formula	symmetry	method	nearest-neighbour bond length d(Co–Ge) [Å]	nearest-neighbour bond length d(Pt–Ge) [Å]
orthorhombic platinum cobalt germanide (Pt2CoGe)	Fmmm, no. 69	DFT (r2SCAN)	2.41	2.52